First-principles data

formula & symmetry & system & theory & result \\
\hline
BaGe6 & P21/m, monoclinic & - & r²SCAN & lattice parameter a 4.770 Å; cell length b 12.52 Å; lattice parameter c 5.911 Å \\
CuAl8 & - & (100) film, about 8 Å thick ({110} on the underlying cubic axes) & GGA-PBEsol & lattice parameter a 3.943 Å; cell length b 8.413 Å; mean NN distance 2.675 Å; out-of-plane distance between the outermost atoms 6.716 Å \\